Computed values

- bare TiN(100) versus amorphous SiO2 with 4.1 OH per nm², initial uptake of bis(cyclopentadienyl)ruthenium after the inhibitor ethanol (100 Pa; a layer with a one-molecule gap in each cell wherever it stays), precursor at 10 Pa: transition-state theory on r2SCAN+rVV10 (no better than guessing on published processes) (remark: this method missed its lab check on sticking probabilities; first steps on ideal surfaces, not a film's selectivity; one patch of a glass that a learned potential made; the limits are for a further step that takes 1 s or no time; the slab has a lower form; this approach missed its lab check on selectivity; uptake on TiN(100) may be too low) lower limit of log10 of the uptake rate on TiN(100) over that on SiO2 (150 °C) -15.3, lower limit of log10 of the uptake rate on TiN(100) over that on SiO2 (250 °C) -15.6, lower limit of log10 of the uptake rate on TiN(100) over that on SiO2 (350 °C) -15.7, upper limit of log10 of the uptake rate on TiN(100) over that on SiO2 (150 °C) -4.3, upper limit of log10 of the uptake rate on TiN(100) over that on SiO2 (250 °C) -4.3, upper limit of log10 of the uptake rate on TiN(100) over that on SiO2 (350 °C) -4.2